Simulation summary

formula  symmetry  functional  result
Ni2GaSnAl  P2/m, #10  DFT-r2SCAN  a-axis length 5.008 Å; b-axis lattice constant 4.145 Å; unit-cell edge length c 7.182 Å; density ρ 7.413 g/cm3; average distance from each atom to its closest neighbor 2.463 Å; cell angle beta (conventional cell) 90.41 degrees
MgZn5Se2Te4  P3m1  DFT-HSE06  a-axis length 4.265 Å; unit-cell edge length c 21.11 Å; density ρ 5.092 g/cm3; average distance from each atom to its closest neighbor 2.583 Å; shortest Se–neighbor distance in the first coordination shell 2.471 Å; longest Se–neighbour distance in the first coordination sphere 2.565 Å